Simulation summary

Crystal; Space group; Functional; Remark; E_form [eV/atom]; observed
LaPtGe; I41md; SevenNet-l3i5 (machine-learned potential); -; -1.1; -
AgInCl4; C2/m; revTPSS; doubtful: it includes the strain energy of another functional's geometry; -0.9; -
Cu3Sn; P63/mmc; GGA-PBEsol; -; 0.0; Cu3Sn (orthorhombic Cu3Ti type, Pmmn): formation enthalpy = -32.8 kJ/mol
Al3Ga2NP4; Cm, #8; SevenNet-0 (machine-learned potential); -; -0.5; -
PdSeS; P2_1/c, #14; RPBE; doubtful: it includes the strain energy of another functional's geometry; -0.1; -
Pb2ZrTiO6; P4mm; SevenNet-0 (machine-learned potential); -; -2.4; -
Ga2ZrHf5N2; Cm, #8; GGA-PBEsol; -; -1.2; -
MoW2S5Se; Cm, #8; GGA-PBE; doubtful: it includes the strain energy of another functional's geometry; -0.8; -
Sc2TiSiO7; Cm; GGA-PBE; doubtful: it includes the strain energy of another functional's geometry; -3.2; -
carobbiite (potassium fluoride); -; GGA-PBEsol; -; -2.8; formation enthalpy = -134.5 kcal/mol (298 K)
GeSb2Se4; R3m; rSCAN; doubtful: it includes the strain energy of another functional's geometry; -0.2; -
Ga4In7AlAs12; P1, #1; PBE+D4; doubtful: it includes the strain energy of another functional's geometry; -0.2; -